Simulation summary

According to PET-OMat-S (machine-learned potential), monoclinic PdPtGe₂S₈ in C2/m (remark: doubtful: it includes the strain energy of another functional's geometry) has an energy of mixing from PdGeS4 and PtGeS4 in the P2/m structure of -0.814 meV/atom.